First-principles data

* YCu4Al2 in I4/mmm: r2SCAN mean formation energy of a set of vacancies 1.11 eV
* rhombohedral HfN2Ti2 in R-3m: r2SCAN net spin moment 0.00 μB/atom